α-cristobalite SiO2(101) with 4.9 single silanols per nm², reaction O-Mg(C5H5)* + NH3 → O-Mg(NH2)* + CpH (co-reactant's ligand exchange; following O-H* + MgCp2 → O-Mg(C5H5)* + CpH; the grafted Mg is bonded to one O and one OH of the surface), 1.63 nm² cell | HSE06-D3(BJ)//r2SCAN+rVV10 (remark: r2SCAN+rVV10 missed its lab check on barriers; other bonds change too) | reverse activation energy from the adsorbed products 1.48 eV
hydrogen-passivated (2×1) reconstruction of the silicon (001) surface, outside the reaction site, reaction SiH3* + H* → SiH2* + H2(g) (elimination from an adsorbed fragment; the group's H leaves with the other site's H) at the two atoms of one dimer (Si-SiH3 and Si-H), 2.36 nm² cell | HSE06-D3(BJ)//r2SCAN+rVV10 (remark: not checked against measurements; the path's product lies well above the lowest) | reverse activation energy from the adsorbed products 0.08 eV